Relaxed structures from a DFT study of P on S's site next to a vacancy of Mo in MoS2 (P63/mmc); 2H polytype, at the measured lattice

They can include metastable forms, forms that only their symmetry keeps from distorting, and reference structures, such as a clean host or a free molecule. Many lattices were held, and may come from another functional. Learned potentials proposed many of the starting structures, and made any amorphous part.

A supercell with the defect (23 Mo, 1 P and 47 S atoms, charge -3), relaxed in r2SCAN:
71
Lattice="0 10.9777 0 9.507 -5.4889 0 -3.169 0 -12.324" pbc="T T T"
S 6.289 -1.835 -10.806
S -1.531 0.885 -10.778
S 4.71 0.933 -10.81
S 6.321 3.647 -10.803
S -0.012 3.663 -10.805
S 3.167 3.676 -10.788
S -1.612 6.381 -10.797
S 1.541 6.4 -10.816
S 4.726 6.433 -10.81
S 1.622 0.869 -10.675
S 0.014 9.109 -10.727
P 2.594 -1.503 -10.128
Mo 6.333 -3.67 -9.262
Mo -1.619 4.547 -9.251
Mo 4.748 4.599 -9.251
Mo 4.783 -0.836 -9.236
Mo 6.31 1.816 -9.247
Mo 0.064 1.868 -9.232
Mo 3.208 1.884 -9.201
Mo 1.56 4.583 -9.244
Mo -0.032 7.242 -9.223
Mo 3.096 7.241 -9.245
Mo -1.587 9.981 -9.246
S 2.847 -1.649 -8.064
S 6.311 -1.867 -7.687
S -1.535 0.873 -7.74
S 4.754 0.926 -7.657
S 6.313 3.648 -7.702
S -0.02 3.676 -7.686
S 3.179 3.721 -7.683
S -1.63 6.361 -7.689
S 1.557 6.384 -7.667
S 4.752 6.431 -7.69
S -0.097 9.068 -7.66
S 1.6 1.04 -7.624
S 6.34 -3.65 -4.632
S 1.586 -0.904 -4.633
S 4.75 -0.903 -4.633
S 7.924 -0.904 -4.631
S 0.004 1.839 -4.636
S 3.169 1.84 -4.634
S 6.34 1.841 -4.631
S 1.584 4.582 -4.632
S 4.755 4.585 -4.631
S 7.924 4.585 -4.636
S 0 7.329 -4.634
S 3.169 7.333 -4.631
Mo 7.926 -4.561 -3.072
Mo 3.17 -1.818 -3.07
Mo 6.338 -1.819 -3.08
Mo 1.588 0.926 -3.075
Mo 4.755 0.926 -3.072
Mo 7.925 0.927 -3.073
Mo 0 3.668 -3.074
Mo 3.171 3.666 -3.074
Mo 6.34 3.67 -3.075
Mo 1.585 6.416 -3.073
Mo 4.754 6.416 -3.075
Mo 0.002 9.158 -3.078
S 6.338 -3.645 -1.517
S 1.586 -0.907 -1.514
S 4.758 -0.906 -1.515
S 7.92 -0.906 -1.517
S 0.003 1.839 -1.517
S 3.173 1.839 -1.512
S 6.337 1.84 -1.515
S 1.585 4.583 -1.52
S 4.754 4.584 -1.518
S 7.925 4.585 -1.52
S 0.001 7.331 -1.516
S 3.169 7.33 -1.514

A supercell with the defect (23 Mo, 1 P and 47 S atoms, charge -3), relaxed in HSE06:
71
Lattice="0 10.9777 0 9.507 -5.4889 0 -3.169 0 -12.324" pbc="T T T"
S 6.29 -1.833 -10.787
S -1.529 0.885 -10.764
S 4.71 0.933 -10.794
S 6.314 3.644 -10.79
S -0.012 3.673 -10.792
S 3.171 3.68 -10.771
S -1.613 6.377 -10.781
S 1.542 6.402 -10.8
S 4.725 6.433 -10.792
S 1.62 0.884 -10.658
S 0.002 9.103 -10.709
P 2.589 -1.498 -10.111
Mo 6.334 -3.67 -9.263
Mo -1.618 4.548 -9.251
Mo 4.75 4.601 -9.252
Mo -1.594 9.975 -9.252
Mo 4.781 -0.833 -9.231
Mo 6.309 1.816 -9.248
Mo 0.068 1.879 -9.238
Mo 3.214 1.886 -9.201
Mo 1.561 4.586 -9.244
Mo -0.032 7.237 -9.223
Mo 3.094 7.243 -9.24
S 2.851 -1.65 -8.064
S -1.53 0.871 -7.762
S 6.316 -1.868 -7.704
S 4.757 0.929 -7.671
S 6.311 3.647 -7.719
S -0.018 3.681 -7.703
S 3.182 3.725 -7.702
S -1.632 6.358 -7.706
S 1.556 6.382 -7.681
S 4.755 6.429 -7.708
S -0.11 9.06 -7.678
S 1.603 1.057 -7.641
S 6.341 -3.652 -4.616
S 1.587 -0.905 -4.616
S 4.751 -0.905 -4.615
S 7.925 -0.906 -4.615
S 0.005 1.837 -4.619
S 3.17 1.838 -4.617
S 6.341 1.84 -4.614
S 1.585 4.581 -4.614
S 4.756 4.583 -4.614
S 7.925 4.584 -4.619
S 0.002 7.327 -4.617
S 3.17 7.33 -4.614
Mo 7.926 -4.564 -3.072
Mo 3.17 -1.82 -3.07
Mo 6.34 -1.821 -3.079
Mo 1.588 0.924 -3.075
Mo 4.756 0.925 -3.072
Mo 7.926 0.925 -3.073
Mo 0.001 3.666 -3.074
Mo 3.172 3.665 -3.074
Mo 6.341 3.668 -3.074
Mo 1.586 6.413 -3.073
Mo 4.756 6.413 -3.074
Mo 0.002 9.157 -3.078
S 6.339 -3.648 -1.534
S 1.586 -0.908 -1.531
S 4.758 -0.907 -1.532
S 7.922 -0.907 -1.534
S 0.004 1.838 -1.533
S 3.173 1.838 -1.529
S 6.339 1.839 -1.531
S 1.586 4.581 -1.535
S 4.755 4.583 -1.535
S 7.926 4.583 -1.536
S 0.002 7.329 -1.533
S 3.17 7.328 -1.531

A supercell with the defect (23 Mo, 1 P and 47 S atoms, charge -3), relaxed in PBEsol:
71
Lattice="0 10.9777 0 9.507 -5.4889 0 -3.169 0 -12.324" pbc="T T T"
S 6.282 -1.831 -10.799
S -1.539 0.886 -10.774
S 4.703 0.935 -10.805
S 6.318 3.645 -10.798
S -0.018 3.659 -10.8
S 3.162 3.673 -10.783
S -1.615 6.38 -10.794
S 1.533 6.394 -10.811
S 4.714 6.429 -10.802
S 1.624 0.85 -10.654
S 0.031 9.112 -10.706
P 2.546 -1.483 -10.122
Mo 6.324 -3.671 -9.264
Mo -1.624 4.546 -9.252
Mo 4.741 4.596 -9.25
Mo 4.77 -0.835 -9.235
Mo 6.307 1.814 -9.247
Mo 0.051 1.865 -9.228
Mo 3.206 1.887 -9.196
Mo 1.555 4.578 -9.242
Mo -0.039 7.235 -9.219
Mo 3.082 7.245 -9.243
Mo -1.595 9.985 -9.243
S 2.82 -1.637 -8.059
S 6.303 -1.867 -7.694
S -1.548 0.874 -7.742
S 4.753 0.925 -7.659
S 6.309 3.645 -7.704
S -0.025 3.673 -7.687
S 3.174 3.722 -7.682
S -1.637 6.358 -7.689
S 1.551 6.377 -7.668
S 4.741 6.429 -7.697
S -0.103 9.061 -7.659
S 1.598 1.039 -7.624
S 6.345 -3.649 -4.634
S 1.592 -0.902 -4.631
S 4.757 -0.901 -4.632
S 7.93 -0.903 -4.634
S 0.013 1.84 -4.639
S 3.173 1.841 -4.636
S 6.346 1.843 -4.634
S 1.591 4.585 -4.633
S 4.761 4.587 -4.631
S 7.931 4.585 -4.638
S 0.007 7.332 -4.636
S 3.175 7.332 -4.628
Mo 7.932 -4.559 -3.077
Mo 3.176 -1.817 -3.073
Mo 6.346 -1.817 -3.084
Mo 1.594 0.928 -3.077
Mo 4.761 0.928 -3.077
Mo 7.932 0.929 -3.079
Mo 0.007 3.67 -3.08
Mo 3.177 3.668 -3.079
Mo 6.346 3.671 -3.079
Mo 1.591 6.417 -3.075
Mo 4.761 6.416 -3.077
Mo 0.008 9.16 -3.081
S 6.345 -3.646 -1.526
S 1.592 -0.905 -1.519
S 4.765 -0.903 -1.524
S 7.929 -0.902 -1.527
S 0.008 1.842 -1.524
S 3.179 1.842 -1.518
S 6.344 1.841 -1.522
S 1.591 4.583 -1.526
S 4.76 4.585 -1.524
S 7.931 4.587 -1.527
S 0.006 7.333 -1.522
S 3.176 7.332 -1.518

A supercell with the defect (23 Mo, 1 P and 47 S atoms, charge -3), relaxed in RPBE:
71
Lattice="0 10.9777 0 9.507 -5.4889 0 -3.169 0 -12.324" pbc="T T T"
S 6.28 -1.83 -10.822
S -1.54 0.888 -10.794
S 4.706 0.936 -10.828
S 6.326 3.649 -10.816
S -0.015 3.654 -10.82
S 3.164 3.671 -10.803
S -1.61 6.385 -10.812
S 1.536 6.397 -10.833
S 4.715 6.434 -10.825
S 1.627 0.84 -10.676
S 0.044 9.12 -10.722
P 2.546 -1.48 -10.137
Mo 6.324 -3.668 -9.267
Mo 6.31 1.817 -9.25
Mo -1.623 4.547 -9.256
Mo 4.744 4.598 -9.255
Mo 4.769 -0.834 -9.242
Mo 0.053 1.859 -9.231
Mo 3.207 1.882 -9.2
Mo 1.557 4.578 -9.246
Mo -0.032 7.241 -9.22
Mo 3.085 7.248 -9.25
Mo -1.587 9.991 -9.244
S 2.814 -1.631 -8.061
S 6.301 -1.864 -7.68
S -1.549 0.878 -7.726
S 6.313 3.649 -7.692
S -0.024 3.671 -7.675
S 3.176 3.72 -7.671
S -1.633 6.361 -7.677
S 1.557 6.38 -7.655
S 4.742 6.434 -7.683
S 4.755 0.924 -7.647
S 1.597 1.031 -7.612
S -0.097 9.069 -7.642
S 0.009 1.839 -4.65
S 7.928 4.585 -4.65
S 6.343 -3.649 -4.646
S 1.59 -0.903 -4.646
S 4.754 -0.903 -4.647
S 7.927 -0.904 -4.644
S 3.17 1.84 -4.648
S 6.344 1.841 -4.645
S 1.587 4.583 -4.645
S 4.758 4.586 -4.644
S 0.003 7.33 -4.649
S 3.173 7.333 -4.645
Mo 7.929 -4.56 -3.072
Mo 3.174 -1.818 -3.071
Mo 6.342 -1.818 -3.079
Mo 1.591 0.927 -3.074
Mo 4.758 0.926 -3.073
Mo 7.929 0.927 -3.073
Mo 0.003 3.669 -3.074
Mo 3.175 3.667 -3.075
Mo 6.343 3.67 -3.075
Mo 1.589 6.417 -3.074
Mo 4.758 6.417 -3.074
Mo 0.005 9.159 -3.078
S 6.341 -3.645 -1.503
S 1.59 -0.907 -1.501
S 4.762 -0.906 -1.502
S 7.923 -0.905 -1.504
S 0.006 1.84 -1.504
S 3.177 1.84 -1.499
S 6.34 1.84 -1.502
S 1.588 4.583 -1.507
S 4.757 4.584 -1.505
S 7.928 4.585 -1.508
S 0.004 7.332 -1.503
S 3.173 7.332 -1.5
